Computed values

crystal	symmetry	functional	B0 [GPa]
NiPtO3	R-3	r²SCAN+U	203
Na₁₂Mg₈GeTe₁₂	Im3̄, cubic	r2SCAN meta-GGA	21
LuScAl₂O₆	Pmc2₁, orthorhombic	r2SCAN meta-GGA	225
Na₉Ho₈F₃₃	P1, triclinic	r2SCAN meta-GGA	46